Simulation summary

Q: What does r2SCAN with HSE06 band edges give for interstitial Ta in Ge (dopant-favourable growth limit, μ_Ta − μ_Ta(elemental) = -0.67 eV) (remark: an unsure finite-size correction; a lower state may be missing; not checked against measurements)?
A: The E_f(q = -1, EF = E_VBM) is 5.89 eV.

Task: estimate the DD-PBE0 on HSE06 geometries result for substitutional Ge on the P site in GaP (charge 0, spin 1/2, about C1 symmetry, nucleus: P with 4 Ga at 2.36 to 2.38 Å, 3.89 Å from the atom with the most spin) (remark: sensitive to the k-mesh; the isotropic part lacks core polarization).
Answer: isotropic ³¹P hyperfine coupling constant 22.1 MHz and anisotropic part of the ³¹P hyperfine tensor, (A∥ − a_iso)/2 21.3 MHz

Q: What does r2SCAN+rVV10 give for the 6-cation-layer rutile (P42/mnm) GeO2(110) slab in vacuum (bare 2×1 supercell of 36 Å² with 1 Hf substituting for Ge, dopants at mid-film) (remark: not checked against measurements)?
A: The solution energy (taking up monoclinic HfO2 and giving off rutile GeO2) is 1.535 eV per Hf and the absolute value of the change in the vacuum potential jump on dopant incorporation is 0.03 eV.

Q: What does collision-limit rate theory on PBE0-D3(BJ)//ωB97X-D3(BJ) give for the protolytic elimination of HBr from ScHBr2 + H2 to form ScH2Br in the gas phase (remark: the same calculation in ωB97M-V missed its lab check on rates; no saddle was found, and the real rate may be far lower)?
A: The upper bound on log10(k∞/cm³ molecule⁻¹ s⁻¹) at 100 °C is -38.6, the upper bound on log10(k∞/cm³ molecule⁻¹ s⁻¹) at 200 °C is -32.1, the upper bound on log10(k∞/cm³ molecule⁻¹ s⁻¹) at 300 °C is -27.9 and the upper bound on log10(k∞/cm³ molecule⁻¹ s⁻¹) at 400 °C is -24.9.

Task: estimate the DFT-r2SCAN result for an O atom (bonded to 3 In and 1 Ga; 2.97 Å from the defect) at an O vacancy with one H 4.4 Å away (charge -1; as H on metal; the missing O was bonded to 3 In; the metals nearest to the vacant site are In at 1.5 Å, In at 2.2 Å, Ga at 2.5 Å, In at 2.7 Å and In at 3.5 Å) in a-InGaZnO (In:Ga:Zn = 3:1:2) (remark: not checked against measurements; a learned potential made the glass; it may ionize in a larger cell; metals trap two of the electrons, and in HSE06 such forms are almost never as stable as charge +1; includes a lasting rearrangement of the glass; without the cell's charged background, about 0.2 eV higher per unit of positive charge; with the core hole its sign may differ).
Answer: ΔEB(O 1s, initial state) with respect to the pristine-film O average 0.31 eV and initial-state contribution to the O 1s binding energy shift, referenced to the same atom with no defect present -0.14 eV

Q: What does rev-vdW-DF2 give for the reaction Pt(CH2CHCH2)* + O* → Pt* + CH2CH(CH2)O* on Pt(111) (remark: this method missed its lab check; the saddle has no imaginary mode on a rigid slab; the saddle is only one stage's, and another may be higher; the barrier may be too low, as DFT didn't follow the whole path; DFT didn't follow the whole path)?
A: The E_act vs. separately adsorbed reactants is 2.17 eV.

Q: What does PBEsol on rescaled r2SCAN geometries give for interstitial He in Ni3Si (space group Pm-3m) (most stable site, He next to 3 Ni and 1 Si, He taken from He gas) (remark: not checked against measurements)?
A: The energy of solution ΔE_sol (ZPE not included) is 4.98 eV and the impurity solution energy after r2SCAN zero-point correction is 5.09 eV.

Q: What does r2SCAN-D4//ωB97X-D3(BJ) give for the gas-phase ion-pair formation e⁻ + Hf(OMe)4(NMe3) → Hf(OMe)4⁻ + NMe3⁺ + e⁻ (remark: not checked against measurements)?
A: The 0 K thermochemical threshold energy is 8.82 eV.

Q: What does HSEsol give for a Sb–Zn defect pair (Sb_Sn–Zn_Sn) in rutile O2Sn (space group P4_2/mnm) (energetically preferred configuration in each charge state) (remark: the supercell may bias an open shell's anisotropy; not checked against measurements)?
A: The lowest principal elastic dipole moment at charge 0 (positive sign: defect expands the lattice) is -6.0 eV, the median of the three elastic dipole tensor eigenvalues for the defect with charge 0 (positive when the crystal tends to expand) is -3.9 eV and the maximum eigenvalue of the elastic dipole tensor Pij for q = 0 (positive = expansive) is 3.3 eV.

Q: What does DFT-r2SCAN give for a Zn atom (bonded to 4 O; 3.18 Å from the defect) at an O vacancy holding one H (charge -1; as H on metal; the missing O was bonded to 1 Ga and 2 Zn; nearest metals Zn at 1.4 Å, Ga at 1.8 Å, Zn at 2.0 Å, Zn at 3.4 Å and In at 3.6 Å) in a-InGaZnO (In:Ga:Zn = 1:1:4) (remark: such values missed their lab check; a learned potential made the glass; it may ionize in a larger cell; metals trap two of the electrons, and in HSE06 such forms are almost never as stable as charge +1)?
A: The C_Q (e²qQ/h) of ⁶⁷Zn is -12.6 MHz and the ηQ is 0.75.

Q: What does HSE06 ΔSCF on r2SCAN+rVV10 geometries give for a surface O atom (bonded to H and Hf, and to Al of the adsorbate; 0.1 Å above the adsorbate-free surface's top heavy atom) beside the adsorbed product of the step O-H* + AlMe3 → O-AlMe2* + CH4 on hydroxylated monoclinic HfO2(-111), with 2.3 terminal OH and 2.3 bridging OH per nm² (coverage 0.76 per nm²) (remark: its lab check passed, but had no case like this; the product may have lower forms)?
A: The EB(O 1s) (adsorbate-free surface E_vac = 0, calibrated to one experimental line) is 537.26 eV and the EB(O 1s) − EB(substrate O 1s) is 2.07 eV.

Q: What does HSE06-D3(BJ)//r2SCAN+rVV10 with a ωB97M-V cluster correction give for the reaction B(C2H5)2* → BH(C2H5)* + C2H4(g) (β-hydride elimination; the group's β H atom goes to the B atom that bore the alkyl) at the two atoms of one dimer (Si-B(C2H5)2 and Si-H) on otherwise H-passivated Si(001)-(2 × 1) surface (periodic cell with a 2.36 nm² cross section) (remark: not checked against measurements)?
A: The energy of the separated products relative to the initial state is 1.64 eV.

Task: estimate the LAK on r2SCAN geometries result for β-Ga2O3 (C2/m) with Nb on 1.67% of the Ga sites (6.3×10²⁰ cm⁻³) (periodic array of neutral dopants, site beside 6 O, at the undoped r2SCAN lattice, site symmetry m, no spin-orbit coupling) (remark: not checked against measurements; dopant states pin the Fermi level, so the carrier count is an estimate).
Answer: mean energy of the lowest Nb d resonance in the majority spin channel of the conduction band relative to the VBM 3.99 eV, bottom of the lowest-lying majority-spin niobium d band in the conduction band above the valence-band edge 3.98 eV, top of the lowest niobium d level, majority spin, in the conduction band, above the valence band edge 4.00 eV, occupancy of the lowest majority-spin Nb d resonance in the conduction band 18 % and Nb-projected weight of the lowest spin-majority Nb d state in the conduction band 77 %

Task: estimate the r2SCAN with half a core hole result for an O atom (of a hydroxyl; neighbours Ga at 1.91 Å (which has 5 O), Zn at 1.94 Å (4 O); H at 0.975 Å; 0.97 Å from the defect) at interstitial H (charge +1; as a hydroxyl; nearest metals Zn at 2.3 Å, Ga at 2.4 Å, Ga at 2.9 Å, Zn at 3.0 Å and Ga at 3.1 Å) in a-GaZnO (Ga:Zn = 2:1) (broadened by 1 eV, energy scale aligned to the experimental peak of ZnO) (remark: such values missed their lab check; a learned potential made the glass; includes a lasting rearrangement of the glass).
Answer: O K-edge onset energy (σ = 0.25 Mb) 534.14 eV, O K-edge absorption centroid position in the 528–548 eV window 540.55 eV, O K-edge XAS peak position (1st of 3 peaks) 537.3 eV, O K-edge XAS peak position (peak 2 of 3) 542.8 eV and energy of the 3rd of 3 absorption maxima at the oxygen K edge 546.9 eV

Task: estimate the HSE06 on r2SCAN+rVV10 geometries result for wurtzite Al0.67Sc0.33N co-doped with Zn (2.08% of cation sites) and Si (2.08% of cation sites) (unstressed, one Al30Sc16SiZnN48 SQS, uniform polarity inversion across the flat-layer hexagonal state) (remark: not checked against measurements).
Answer: barrier height for polarization switching 85.8 meV per formula unit

Q: What does rev-vdW-DF2 give for SiHOC(CH3)(CHC(CH3)(O))* on Ir(100) (remark: this method missed its lab check)?
A: The formation energy relative to CH4(g), H2O(g), SiH4(g) and H2(g) is 1.14 eV.

Task: estimate the DD-PBE0 on HSE06 geometries result for a Zr–N defect pair (Zr_Al–N_i) in AlN (charge +1, spin 1/2, about C1 symmetry, nucleus: Al with 4 N at 1.86 to 1.91 Å, 2.42 Å from the atom with the most spin) (remark: the isotropic part lacks core polarization).
Answer: a_iso(²⁷Al) 37.9 MHz and axial part b of the aluminum-27 hyperfine interaction (A∥ = A_iso + 2b) 5.54 MHz

Task: estimate the optB88-vdW//rev-vdW-DF2 result for the reaction Rh(cod)Cp(g) + 23/2 O3(g) → Rh(s) + 13 CO2(g) + 17/2 H2O(g) (cod: 1,5-cyclooctadiene) (remark: this method missed its lab check, putting depositions too far uphill).
Answer: electronic energy of reaction -87.56 eV, free energy of reaction, ΔGr, at 200 °C and a partial pressure of 1 bar for each gas -93.28 eV, free energy of reaction, ΔGr, at 300 °C and a partial pressure of 1 bar for each gas -94.58 eV and free energy of reaction, ΔGr, at 400 °C and a partial pressure of 1 bar for each gas -95.85 eV

Q: What does DD-r2SCAN give for La on Zr's site in HfZrO4 (space group Pc) (net spin 3 μB at charge +2 and 2 μB at charge +1) (remark: the same atoms are lower as another defect; the spin is unsure)?
A: The mass-weighted displacement ΔQ between charge states +2 and +1 is 3.46 amu^½ Å and the max. atomic displacement, +2/+1 is 0.17 Å.

Q: What does DFT-r2SCAN give for a regular Si-Si bond with added Cl near the interface of SiO2 on Si(001) (model 3) (1.6 Å into the Si from interface 1) (remark: one site in one model; the passivant doesn't stay bonded at the defect; the defect moves or rebonds away from this site; its depth differs with its charge; not checked against measurements)?
A: The ΔE_pass (molecular Cl2 reference, EF at Si midgap, negative if exothermic) is -0.40 eV and the energy change on passivation by HCl, giving off 1/2 H2, with the Fermi level at the centre of the silicon band gap (negative if energy is released) is 0.56 eV.

Q: What does r2SCAN+rVV10 on rev-vdW-DF2 geometries give for an ordered monolayer of the thiol C2H6S (R-SH → RS* + ½ H2, R = ethyl) on (111) face of bare aluminum (molecular coverage 3.63 nm⁻², 1 per periodic cell) (remark: this kind of calculation missed its lab check; such changes were mostly too negative; a thicker slab binds a little more weakly)?
A: The WF shift vs. uncoated substrate is -0.95 eV.

Q: What does DFT-r2SCAN give for a Zn atom (neighbours O at 1.99, 2.00 and 2.03 Å; H at 1.73 Å; nearest metal Zn at 2.73 Å; 1.73 Å from the defect) at an O vacancy with one H 2.3 Å away (charge +1; as H on metal; the missing O was bonded to 1 In, 1 Ga and 1 Zn; the metals nearest to the vacant site are In at 2.1 Å, Zn at 2.4 Å, Ga at 3.3 Å, In at 3.5 Å and Zn at 3.7 Å) in low-density a-InGaZnO4 (ρ = 5.24 g/cm³) (remark: not checked against measurements; a learned potential made the glass; includes a lasting rearrangement of the glass; without the cell's charged background, about 0.2 eV higher per unit of positive charge; with the core hole its sign may differ)?
A: The ΔEB(Zn 1s, initial state) with respect to the pristine-film Zn average is 0.56 eV and the initial-state contribution to the Zn 1s binding energy shift, referenced to the same atom with no defect present is 0.30 eV.

Task: estimate the r2SCAN+rVV10 on r2SCAN geometries result for Rh_i in amorphous Zn2SiO4 (net charge +1, mean of the cells) (remark: not checked against measurements; a learned potential made the glass; a lower path may be missing).
Answer: diffusion barrier for 10 Å of travel starting at the global-minimum site 2.55 eV

Q: What does DFT-r2SCAN give for an O atom (bonded to 1 Ga and 2 Zn; 3.42 Å from the defect) at an O vacancy holding two H (charge +2; as one H on metal and a hydroxyl; the missing O was bonded to 2 Ga and 1 Zn; nearest metals Zn at 1.7 Å, Ga at 1.8 Å, Ga at 3.0 Å, Ga at 3.1 Å and Ga at 3.6 Å) in a-GaZnO (Ga:Zn = 1:1) (remark: not checked against measurements; a learned potential made the glass; includes a lasting rearrangement of the glass; without the cell's charged background, about 0.2 eV higher per unit of positive charge; with the core hole its sign may differ)?
A: The ΔEB(O 1s, initial state) with respect to the pristine-film O average is -0.47 eV and the initial-state contribution to the O 1s binding energy shift, referenced to the same atom with no defect present is 0.03 eV.

Q: What does r2SCAN on HSE06 geometries give for Si on C's site next to a vacancy of C in C (space group Fd-3m) (charge +1, spin 1/2, about C2h symmetry, nucleus: C with 4 C at 1.54 to 1.56 Å, 1.54 Å from the atom with the most spin, mean of 2 alike) (remark: in a test radical the isotropic part was over 25% off the all-electron value)?
A: The isotropic ¹³C hyperfine coupling constant is -6.54 MHz and the b(¹³C) (where A∥ = a + 2b) is 0.89 MHz.

Q: What does r2SCAN on r2SCAN+rVV10 geometries give for a surface O atom (bonded to Si, and to Ru of the adsorbate; accepting an H bond from O; 0.5 Å below the adsorbate-free surface's top heavy atom) beside the adsorbed product of the step O-Ru(C5H5)* + O3 → O-Ru(C5H5O3)* (earlier: RuCp2 binds at O-H and loses Cp as CpH) on α-cristobalite SiO2(101) with 4.9 single silanols per nm² (coverage 0.61 per nm²) (remark: the product may have lower forms)?
A: The Bader effective charge of oxygen in the ground state is -1.43 e and the Bader charge of O with the core hole (hole charge included) is -0.84 e.

Q: What does r2SCAN ΔSCF on r2SCAN+rVV10 geometries give for a Cl atom (bonded to 3 W of the surface; one of 2 alike) of reacted WCl6 (split into Cl4W (on W) and 2 × Cl (on W)) on clean (110) surface of tungsten (surface coverage 0.88 nm⁻²) (remark: its lab check passed, but had no case like this; other products may be lower)?
A: The Cl 2p3/2 core-level binding energy relative to EF (calibrated against one experimental peak) is 199.53 eV.

Task: estimate the DFT-PBEsol result for layered hexagonal (held flat) Al0.75Sc0.25N with O on 6.25% of the anion sites and compensating vacancies on 2.08% of the cation sites (clamped to the wurtzite phase's (0001) plane at +2% biaxial strain, one quasi-random Al35Sc12N45O3 cell) (remark: not checked against measurements).
Answer: a 3.292 Å and cell parameter c 4.359 Å

Q: What does RPBE on r2SCAN+rVV10 geometries give for one Mg atom on suspended single-layer 1H-MoTe2 with two vertically aligned Te vacancies, one per face (remark: not checked against measurements; may not be converged; assumes that the spin changes freely; leaving the opening costs more)?
A: The barrier to cross the sheet from its landing position is 0.85 eV.

Q: What does LC-ωPBE-D3(BJ)/SMD//B3LYP-D4 give for the aqueous cleavage, by acid hydrolysis with H3O⁺, of the Zr-O bond of ZrF3-OSi(OH)3 in a cluster model of zirconium silicate (hydrolysis reaction, 3 additional explicit waters, etchant concentration 1 mol/L) (remark: this method missed its lab check; includes the metal's uptake of water; the metal may hold too few waters; forms with a further bridge, which can be much lower, were left out)?
A: The relative Gibbs energy of the pre-reactive complex (25 °C, separated reactants as zero) is -32.9 kJ/mol, the activation free energy ΔG‡ for breaking the Zr-O bond at 25 °C (referenced to infinitely separated reactants) is -18.9 kJ/mol and the ΔGPC relative to isolated reactants (T = 25 °C) is -44.5 kJ/mol.

Q: What does DFT-HSE06 give for substitutional Al on the Si site in zircon-type O4SiZr (charge +1, spin 1, about C2 symmetry, nucleus: Si with 4 O at 1.62 to 1.63 Å, 3.28 Å from the atom with the most spin, mean of 2 alike) (remark: a lower, rearranged state exists)?
A: The ∫(ρ↑ − ρ↓) dV over the atom's Voronoi cell is -0.002 electrons and the p contribution to the site's PAW-sphere spin magnetisation is -0.001 electrons.

Task: estimate the harmonic transition-state theory on optB88-vdW//rev-vdW-DF2 result for the decomposition (CH3)2NNH2* → N(CH3)2* + NH2* at 2.3 (Cp) nm⁻² precoverage on Mo(110) (simulation cell of 1.75 nm² in the surface plane) (remark: the same calculation in rev-vdW-DF2 missed its lab check on clean surfaces' barriers; any barrier to entering the layer is left out; may be too fast, as any rise to the separated fragments isn't counted).
Answer: log10 of the unblocked reaction probability per gas-surface encounter at 300 °C (no blocking by the layer) 0.0